First-principles data

ordered MgHf$_{0.75}$Zr$_{0.25}$RhGa [P-43m] / PET-OMat-S (machine-learned potential) / bulk modulus: 117 GPa
CuZrLa [Cmcm] / PET-MAD-S 1.6 (machine-learned potential) / bulk modulus: 59 GPa
NiRuSc$_2$ [P4/mmm] / PET-OMat-S (machine-learned potential) / bulk modulus: 118 GPa
ordered Cs$_{0.5}$Rb$_{1.5}$Li$_2$SiO$_4$ [P1] / SevenNet-0+D3(BJ) (machine-learned potential) / bulk modulus: 49 GPa
LaNi3PtGa6 [Amm2] / SevenNet-0 (machine-learned potential) / bulk modulus: 115 GPa
ordered Cd$_{0.4}$Hg$_{0.4}$Zn$_{0.2}$S [I-4m2] / DFT-PBEsol / bulk modulus: 64 GPa
PtPd2Au [C2/m] / EAM (force field) / bulk modulus: 203 GPa
MgY2HfO6 [P21/c] / MACE-MPA-0 (machine-learned potential) / bulk modulus: 145 GPa
ordered Mg$_{0.125}$Zn$_{0.875}$S$_{0.125}$Se$_{0.875}$ [Cm] / MACE-MPA-0+D3(BJ) (machine-learned potential) / bulk modulus: 64 GPa
Cu$_2$PdNi$_5$Mn$_4$ [I4mm] / MACE-MPA-0 (machine-learned potential) / bulk modulus: 153 GPa
Al$_3$PdNb$_2$ [P6$_3$/mmc] / DFT-PBEsol / bulk modulus: 168 GPa
Ga$_2$Rh$_2$Ge [P-3m1] / DFT-PBEsol / bulk modulus: 158 GPa